Simulation summary

At the HSE06 on r²SCAN geometries level, a Ga atom (bonded to 5 O; 3.09 Å from the defect) at an O vacancy holding one H (charge +1; as H on metal; the missing O was bonded to 1 In, 1 Ga and 1 Zn; nearest metals Ga at 1.8 Å, In at 2.1 Å, Zn at 2.5 Å, Ga at 2.8 Å and Zn at 3.4 Å) in non-crystalline In–Ga–Zn oxide with [In]:[Ga]:[Zn] = 1:2:1 (remark: such values missed their lab check; a learned potential made the glass) shows a ⁷¹Ga QCC (C_Q) of 8.4 MHz.

According to r2SCAN, a Ga atom (bonded to 4 O; 3.77 Å from the defect) at interstitial H (charge -1; as H on metal; nearest metals In at 1.8 Å, Zn at 2.0 Å, In at 2.8 Å, Ga at 2.9 Å and Zn at 3.2 Å) in non-crystalline In–Ga–Zn oxide with [In]:[Ga]:[Zn] = 1:3:2 (remark: such values missed their lab check; a learned potential made the glass; usually not the lowest form at this charge) has a ⁷¹Ga QCC (C_Q) of 20.4 MHz and an EFG asymmetry parameter η of 0.26.

According to HSE06 on r²SCAN geometries, a Ga atom (bonded to 4 O at 1.81 to 1.92 Å) in reduced-density amorphous InGaZnO₄ (ρ = 5.24 g cm⁻³) (defect-free, quenched sample 3) (remark: such values missed their lab check; a learned potential made the glass) has a ⁷¹Ga QCC (C_Q) of 26.7 MHz.

At the HSE06 on r²SCAN geometries level, a Ga atom (bonded to 4 O; 2.80 Å from the defect) at interstitial H (charge -1; as H on metal; nearest metals In at 1.9 Å, Ga at 2.0 Å, Ga at 2.1 Å, Ga at 2.8 Å and Zn at 3.4 Å) in non-crystalline In–Ga–Zn oxide with [In]:[Ga]:[Zn] = 4:2:3 (remark: such values missed their lab check; a learned potential made the glass; usually not the lowest form at this charge) shows a ⁷¹Ga QCC (C_Q) of 16.8 MHz.